Computed values

We ran HSE06 on a neutral Ni antisite on the Cu site (site 3 of 3) in Pt₂NiCu₅ in Pbam, orthorhombic (simulation box of 32 atoms) and found that its DOS within ~0.4 eV of EF is 0.399 states/eV per atom.